DFT results

r²SCAN+rVV10 run on SbOBr [C2/m] finished: cell volume per atom = 23.6 Å^3/atom
r2SCAN run on BaAu₂Si₂ [#129] finished: cell volume per atom = 21.3 Å^3/atom
r2SCAN run on La3Al2Si3 [Cmcm] finished: cell volume per atom = 24.1 Å^3/atom
r2SCAN run on CaLaMg2 [Fm-3m] finished: cell volume per atom = 31.4 Å^3/atom
r2SCAN run on Ti₂Co₃Si₂ [#160] finished: cell volume per atom = 12.5 Å^3/atom
r2SCAN run on La2CuAuAl6 [P4mm] finished: cell volume per atom = 20.2 Å^3/atom
r2SCAN run on Lu₂Ni₁₂P₇ [#174] finished: cell volume per atom = 12.0 Å^3/atom
r2SCAN run on Y₂AuAl₂ [#127] finished: cell volume per atom = 22.0 Å^3/atom